Computed values

crystal, symmetry, system, functional, result
aluminum hafnium nitride AlHf4N4, I4/m, at 8 GPa, PBEsol, DOS near EF (about ±0.2 eV) 0.392 states/eV per atom
LaGe2NbO8, I-4m2, -, r²SCAN, crystallographic density Dx 5.489 g cm⁻³; avg. NN distance rNN 1.840 Å; lattice constant a 7.001 Å; unit-cell edge length c 6.234 Å; average nearest-neighbor distance at the 8-coordinate La site 2.420 Å
sodium cesium niobium oxide Na2CsNbO4, I-42m, on the lattice of Na2TlNbO4, r2SCAN+D3(BJ), wavenumber of the lowest-lying optical phonon at the Brillouin zone centre (negative if imaginary) 89.66 cm^-1; direction-averaged optical dielectric constant 2.993; isotropically averaged refractive index n(λ → ∞) 1.730; Δn (ne − no) 0.024
calcium tin arsenide CaSnAs2, I-42d, -, LDA, hole effective mass (harmonic mean over directions) 0.268 m_0
Ga4Al4TeSe7, P3m1, -, PET-MAD-S 1.6+D3(BJ) (machine-learned potential), single-crystal elastic constant C44 8.17 GPa; Poisson's ratio (Hill) 0.249
Mo2S2SeTe, Cm, +2% biaxial strain in the (100) plane, r2SCAN+D3(BJ), maximum first-shell bond length around sulfur 2.437 Å; out-of-plane strain normal to (100) -1.211 %
Ag2RbCsBrCl3, Cm, -, HSE06, crystallographic density Dx 3.844 g cm⁻³; avg. NN distance rNN 2.827 Å; lattice constant a 15.16 Å; cell length b 4.419 Å; unit-cell edge length c 8.003 Å; conventional-cell β 91.16 °
MgCdSi2Sb2P2, C2, -, PBEsol, hole effective mass (harmonic mean over directions) 0.203 m_0; Voigt–Reuss–Hill shear modulus 26.67 GPa; E_Hill 69.46 GPa; frequency of the highest optical mode at Γ in the computed cell 436.0 cm^-1; MgCdSi2P4–MgCdSi2Sb4 mixing energy (I-4 endmembers as reference) 47.12 meV/atom; Poisson's ratio (Hill) 0.302